Cd₂MgTe₃ in I-4m2 by PBEsol → volume 34.0 Å³/atom